First-principles data

Calculations on Al substituting for Mg (site 3 of 4) in Mg2ZnO3 in P3m1 (25% Al) with r2SCAN meta-GGA yield a unit-cell edge length a of 3.273 Å, a lattice constant c of 15.37 Å, an avg. dopant–NN distance (4 neighbors) of 1.909 Å and a relative change in volume per atom of 0.717 %.